DFT results

1. gaseous Al(CH3CH(CH2)CH3)2(iPr-amd), iPr-amd: N,N'-diisopropylacetamidinate: PBE0-D3(BJ) Al-C distance (centre to ligand) 1.976 Å, Al-N distance (centre to ligand) 1.94 Å, intrinsic atomic orbital charge on the central Al 1.06 e, Bader charge on the central Al 2.38 e
2. unsupported 4-cation-layer ZrO2 (001) slab cleaved from the monoclinic P21/c phase, 2 O removed per 27 Å² of each surface, with 2 F added in place of each: one-shot HSE06 on r²SCAN+rVV10 orbitals and geometries (remark: this method missed its lab check; the k-mesh can miss a band edge) ionisation energy (from the bulk band edge, mean of both faces) 10.08 eV
3. reaction Cu(hfac)2* → Cu(CF3C(O)CC(CF3)O)(hfac)* + H* on Al-terminated θ-CuAl2(001) precovered with 15.9 Al per nm², 1.83 nm² cell, hfac: hexafluoroacetylacetonate: r²SCAN+rVV10//rev-vdW-DF2 (remark: the same calculation in rev-vdW-DF2 missed its lab check on clean surfaces' barriers; only an estimate, as no saddle converged; it binds differently on the clean surface) energy of the transition state less that on the clean surface, both relative to the gas 1.60 eV
4. amorphous HfO2 with 6.7 OH/nm², reaction O-[C4H12NSi]* + HfCpCl3 → O-Hf(C5H5)Cl2* + [C4H12NSi]Cl (HfCpCl3 = trichloro(cyclopentadienyl)hafnium) at a full inhibitor layer of bis(dimethylamino)dimethylsilane (bound by SiMe2(NMe2)2 + H* → SiC4H12N* + C2H7N; 1.7 per nm²), less one molecule per cell,, 1.19 nm² periodic slab model: r²SCAN+rVV10 (remark: not checked against measurements; one patch of a glass that a learned potential made) transition-state energy (relative to the separated reactants) 1.09 eV, activation barrier (from the adsorbed state) 2.40 eV, reaction energy (from the separated reactants to the adsorbed products) -0.50 eV, reaction energy (from the separated reactants to the separated products) 0.31 eV
5. dissociative electron capture by SiCl2(SH) in the gas phase giving SiCl2 + SH⁻: B2GP-PLYP-D3(BJ)//ωB97X-D3(BJ) (remark: not checked against measurements) thermochemical threshold energy at 0 K -0.15 eV
6. clean Ru(0001), reaction Mo(cht)(CO)3 → Mo(cht)(CO)2* + CO* (Mo(cht)(CO)3 = tricarbonyl(cycloheptatriene)molybdenum), 1.01 nm² periodic slab model: optB88-vdW//r²SCAN+rVV10 (remark: r2SCAN+rVV10 missed its lab check on barriers; a higher saddle may lie on the way; a lower path may exist) transition-state energy (relative to the separated reactants) -3.54 eV
7. amorphous In-Zn-O with In:Zn = 1:1, In atom (bonded to 5 O at 2.02 to 2.30 Å) (the lower in coupling of 2 such), quenched structure 1, no defects: r²SCAN with semicore states (remark: such values missed their lab check, which had only other elements; a learned potential made the glass; the sign means little, as η is near 1) quadrupole coupling C_Q of ¹¹⁵In 332 MHz
8. SiO2 in non-crystalline form, reaction Si-O + CH3OH → Si-OCH3 + H-O of one molecule with one Si-O bond, at one 1.62 Å bond picked for a low product, with the attacked Si bonded to 4 O, and the leaving O to 2 Si at an angle of 143° to the bond, in the product: r²SCAN+rVV10 (remark: a learned potential made the glass) distance from the attacked Si to the leaving O 3.57 Å, distance from the attacked Si to the molecule's O 1.62 Å, distance from the molecule's O to the transferred H 2.20 Å, distance from the leaving O to the transferred H 0.97 Å
9. C [Fd-3m], N on C's site next to O on C's site, charge +1, C3v symmetry, atom: the defect's O, with 3 C as neighbours: DFT (r2SCAN) on-site force constant (stiffest axis, with all other atoms held) 30.9 eV/Å², on-site force constant (middle axis, with all other atoms held) 29.5 eV/Å², on-site force constant (softest axis, with all other atoms held) 25.4 eV/Å²
10. 8-formula-unit BaTiO3 perovskite supercell with 6 Zr substituted for Ti, one quasi-random cell, stress-free, space group Cmc21: DFT (PBEsol) (remark: not checked against measurements) lowest zone-center optical phonon (40-atom cell, no LO-TO splitting) 43 cm-1, highest zone-center optical phonon (40-atom cell, no LO-TO splitting) 806 cm-1
11. W interstitial defect inside an unsupported 2H-WSe2 monolayer with 4% in-plane biaxial tensile strain: r²SCAN+rVV10 most stable charge with Fermi level in mid gap 0.00 e
12. Lu-doped ZnO (P63mc, 2.78% of Zn sites substituted, 1.2×10²¹ cm⁻³), neutral dopants arranged periodically, fixed undoped r2SCAN cell, without spin-orbit interaction: LAK on r²SCAN geometries (remark: not checked against measurements) Fermi level above the conduction band edge (undoped host with as many electrons in jellium) 1.185 eV
13. perovskite phase of BaZrO3, (110) film at -2% biaxial strain, space group Imma, pseudocubic axes a ≤ b, single domain at 0 K and fixed strain: DFT (PBEsol) (remark: not checked against measurements) lowest principal static permittivity 36.9, middle principal static permittivity 46.1, highest principal static permittivity 49.6
14. Si(111) with singly terminated top-layer atoms (0.9 per nm² carrying Cl instead of H, any others keeping H), recoil ejection of SiCl from the surface, single 9.622 eV recoil event, entire SiCl fragment knocked perpendicularly away from the surface, initially held by 3 Si–Si bonds with its Si atom 2.09 Å lower than the highest atom, lateral cell area 1.15 nm², 0 K: r²SCAN molecular dynamics rise of the SiCl (at 126.26 fs) 3.51 Å
15. a-Si2N2O surface with 1.7 NH2 nm⁻², 3.4 OH nm⁻² and 3.4 NH nm⁻², reaction N-H* + BCl3 → N-BCl2* + HCl, 1.18 nm² periodic slab model: r²SCAN+rVV10 (remark: its edge-sharing tetrahedra may be unusually reactive; one patch of a glass that a learned potential made; the slab has a lower form) length of the new B-N bond in the product 1.39 Å
16. gaseous ZrI3, name: zirconium triiodide: ωB97M-V//ωB97X-D3(BJ) (remark: a ground state's spin is unsure) change in the anion's energy on relaxing from the neutral's geometry -0.36 eV
17. aqueous conversion of [Zn(SO3)(H2O)5] (octahedral, singlet, ligand bound by 1 O) to [Zn(SO3)(H2O)3] (square pyramidal, singlet, ligand bound by 2 O), balanced by liquid water; ligand, in any protonation state: sulfite: PBE0-D3(BJ)/SMD//B3LYP-D4 with no outer waters (remark: not checked against measurements) standard Gibbs energy change at 25 °C 5.5 kJ/mol
18. Pt(111) with a terrace F coverage of 3.7 nm⁻², etch step *PtF4 + *F → PtF5(g) (the Pt is an adatom, and takes F from the terrace), in-plane supercell area: 1.07 nm2: RPBE//r²SCAN+rVV10 (remark: not checked against measurements; its electronic state is in doubt; other bonds change too; the open-shell product is less sure) reaction energy (to the separated products) 1.78 eV, desorption energy of the gaseous product 1.74 eV, desorption energy of the gaseous product (from its lowest adsorbed form found) 1.30 eV
19. 180°-twisted heterobilayer of PtSe2 atop ZrS2 with the stacking sequence AbC BaC, stacking order: bottom → top, anions: uppercase, in-plane lattices: strained to match: rev-vdW-DF2 with spin-orbit coupling (remark: not checked against measurements; rough, as the gap is nearly or fully closed) valence band maximum relative to the vacuum above (at Γ) -5.622 eV, share of the valence band maximum on layer 1 from the bottom 0.00 %, share of the valence band maximum on layer 2 from the bottom 100 %, conduction band minimum relative to the vacuum above (at M) -5.537 eV, share of the conduction band minimum on layer 1 from the bottom 99 %, share of the conduction band minimum on layer 2 from the bottom 1 %
20. organosilicate glass (SiCOH) with one methyl group to each Si (modelled as Si22C22O33H66), reaction Si-O + H2 → Si-H + H-O of one molecule with one Si-O bond, at one 1.63 Å bond picked for a low transition state, with the attacked Si bonded to 3 O and 1 C, and the leaving O to 2 Si at an angle of 132° to the bond: rev-vdW-DF2 on r²SCAN+rVV10 geometries (remark: barely checked against measurements; the glass is a bond-switching model; probably about 0.2 eV too low, to judge by coupled cluster on molecules) transition-state energy (relative to the free gas and the empty glass) 2.35 eV, activation barrier (from the molecule's lowest state beside the bond) 2.47 eV
21. β-Si3N4(0001) with 6.0 NH2 and 6.0 NH per nm², band of the antisymmetric N-H stretch of weakly hydrogen-bonded NH2 bonded to Si (3 modes per cell) at the reacting site before the step N-H* + Si(nPr)Cl3 → N-Si(nPr)Cl2* + HCl, 1.5 nm² cell: r²SCAN+rVV10 mean length of the stretching bonds 1.011 Å, Cartesian force constant between the bond's two atoms (along the bond) 41.8 eV/Å², hydrogen-bond length from H to N 2.24 Å
22. AlN (wurtzite), Zn content 12.5% and Ge content 12.5% of cation sites, fully relaxed Al36Zn6Ge6N48 supercell, one special quasi-random structure: DFT (LDA) static permittivity perpendicular to c (at fixed strain) 8.83, static permittivity along c (at fixed strain) 10.15
23. parallel-stacked bilayer MoS2 along the AbA BcB → AbA CaC sliding path, ε_xx = ε_yy = +1%, atomic planes listed from the bottom, A/B/C for anions and a/b/c for cations: rev-vdW-DF2 (remark: not checked against measurements; sensitive to the choice of valence shells) energy of a shear domain wall (Frenkel-Kontorova model) 0.944 eV/nm, energy of a tensile domain wall (Frenkel-Kontorova model) 1.528 eV/nm, width of a tensile domain wall (Frenkel-Kontorova model) 5.97 nm
24. low-density amorphous InGaZnO4 (5.24 g/cm³), O atom (neighbours Ga at 1.84 Å (which has 4 O), Ga at 1.88 Å (3 O), In at 2.07 Å (5 O); 2.97 Å from the defect) at an O vacancy (charge 0; the missing O was bonded to 1 In, 1 Ga and 1 Zn; nearest metals Ga at 1.5 Å, Zn at 1.7 Å, In at 2.3 Å, Zn at 3.0 Å and Zn at 3.2 Å): r²SCAN ΔSCF (remark: not checked against measurements; a learned potential made the glass; the structure isn't a minimum in HSE06) core-level O 1s binding-energy shift (relative to its element's mean in the defect-free film) 0.43 eV
25. solution reaction H2O2 + Si(OH)3(N(SiH3)2) → Si(OH)3(OOH) + SiH3(NHSiH3) (solvent: water), non-ionized species at 1 mol·L⁻¹ in pure water, solvent not modeled explicitly: ωB97M-V/SMD//B3LYP-D4 (remark: checked against only a few measurements) Gibbs energy of reaction at 25 °C -15.9 kJ/mol, electronic energy of reaction -5.2 kJ/mol
26. trigonal Nb2N [P-31m], Cu_i diffusion: optB86b-vdW on r²SCAN geometries (remark: not checked against measurements) migration barrier (within the (001) plane) 1.38 eV, upper bound on the migration barrier (in all three dimensions) 2.82 eV, solution energy at the highest saddle (against bulk Cu) 5.33 eV
27. TiO2 in non-crystalline form, reaction Ti-O + HF → Ti-F + H-O of one molecule with one Ti-O bond, representative scissile bond of 1.95 Å, attacked Ti center 6-fold coordinated by O, departing O 3-fold by Ti, angled 107° and 135° from that bond: rev-vdW-DF2 on r²SCAN+rVV10 geometries (remark: the same calculation in r2SCAN+rVV10 missed its lab check on reaction energies; a learned potential made the glass; other bonds change too; the search is unsure in glasses with a metal; the molecule splits at another bond first; the attacked bond doesn't fully break) reaction energy (from the free gas and the empty glass, negative if favourable) 0.28 eV
28. AlMe3 adsorbed on hydroxylated tetragonal SrTiO3(001), SrO-ended, with 3.3 OH that bridge two Sr and 3.3 lattice OH per nm², adsorbed without dissociation, 0.83/nm²: r²SCAN+rVV10 (remark: the real surface's reconstruction is left out; the surface is metastable, as it has a lower form; a bond of the surface opens) deformation energy of the surface 0.53 eV, deformation energy of the adsorbate 0.76 eV, interaction energy of the deformed adsorbate and surface -3.92 eV, nonlocal dispersion term of the adsorption energy -0.46 eV
29. germanium–bromine neutral-atom pair in isolation, most stable electronic state found within the spin-unrestricted approach: scalar-relativistic r²SCAN net number of unpaired spins (0.6 Å apart) 3, net number of unpaired spins (0.7 Å apart) 1, net number of unpaired spins (0.8 Å apart) 1, net number of unpaired spins (0.9 Å apart) 1, net number of unpaired spins (1 Å apart) 1, net number of unpaired spins (1.1 Å apart) 1
30. tetragonal Os2Al3 [I4/mmm], off-center O on Os's site: RPBE + defect scattering theory (remark: not checked against measurements; spin-orbit coupling would change it) residual resistivity in the dilute limit (averaged over directions) 49.0 μΩ cm per at.%
31. Si27C18O45H54 supercell representing low-k OSG (SiCOH) with 2 terminal methyls per 3 Si, one NH3 molecule, bottleneck of one cell, d(center–nearest atom) = 2.18 Å in the unperturbed host, guest–host d_min = 2.12 Å for H···H: r²SCAN+rVV10 (remark: the glass is a bond-switching model) length of the hop over the barrier 2.9 Å, largest net move of an atom of the glass in the hop over the barrier 1.0 Å, barrier of that single hop from its shallower side (at coarser settings) 0.06 eV, barrier of that single hop from its deeper side (at coarser settings) 0.14 eV
32. surface reaction CH2CHNH_ads → CH2CHN_ads + H_ads on NiAl(110), Al/Ni termination: rev-vdW-DF2 N-H distance in the transition state (breaking bond) 1.34 Å, magnitude of the transition state's imaginary frequency (rigid slab) 1141 cm-1, net Bader charge on the adsorbate in the transition state -1.09 e, zero-point correction to the forward barrier -0.21 eV